First-principles data

| crystal | symmetry | functional | remark | energy relative to the composition-weighted average of Ba₃SrO₄ and Pb₃SrO₄ in their Cmmm forms [meV/atom] |
|---|---|---|---|---|
| Ba₂O₄PbSr | Cmmm | r2SCAN meta-GGA | doubtful: the cell and its end members may not have kept one structure | -2.001 |
| BaO₄Pb₂Sr | Cmmm | DFT (PBEsol) | doubtful: the cell and its end members may not have kept one structure | -35.00 |